Computed values

We ran r2SCAN+rVV10 on a single Pd adatom at a close-packed step on vicinal Au(100) and found that its d(Au)_min at the bottom of the step is 2.65 Å, its net Bader charge at the bottom of the step is 0.06 e and its magnitude of the Hirshfeld spin moment at the step's foot is 0.00 Bohr magnetons.